amorphous InGaZnO4 (cooled at 270 K/ps), Zn atom (bonded to 4 O; 3.77 Å from the defect) at interstitial H (charge -1; as a hydroxyl; nearest metals Ga at 2.4 Å, In at 2.6 Å, In at 2.6 Å, Zn at 3.0 Å and Ga at 3.2 Å); r²SCAN (remark: such values missed their lab check; a learned potential made the glass; it may ionize in a larger cell; metals trap two of the electrons, and in HSE06 such forms are almost never as stable as charge +1; includes a lasting rearrangement of the glass); C_Q(⁶⁷Zn): 18.3 MHz; EFG tensor asymmetry: 0.47